Computed values

| Crystal | Symmetry | Method | Result |
|---|---|---|---|
| Hf4Ir2Rh | No. 166 | DFT-r2SCAN | DOS at the Fermi level (SOC included) 0.62 per eV per atom; cohesive energy including spin-orbit coupling 6.91 eV/atom |
| Ba2BiAs2 | Immm | r²SCAN+rVV10 | DOS at the Fermi level (SOC included) 0.38 per eV per atom |
| AcCl4Eu | No. 15 | r²SCAN+rVV10 | DOS at the Fermi level (SOC included) 0.10 per eV per atom |
| Cu3FeHf4 | No. 47 | DFT-r2SCAN | DOS at the Fermi level (SOC included) 0.79 per eV per atom; cohesive energy including spin-orbit coupling 5.17 eV/atom |
| Ac3CoO9Zn2 | No. 164 | r²SCAN+U | DOS at the Fermi level (SOC included) 0.10 per eV per atom |
| HfCoZn3 | P21/m | DFT-r2SCAN | DOS at the Fermi level (SOC included) 0.35 per eV per atom; cohesive energy including spin-orbit coupling 3.19 eV/atom |
| Ag2Au3 | P4/m | DFT-r2SCAN | DOS at the Fermi level (SOC included) 0.26 per eV per atom |
| Au2GeTe3 | No. 36 | r²SCAN+rVV10 | DOS at the Fermi level (SOC included) 0.09 per eV per atom |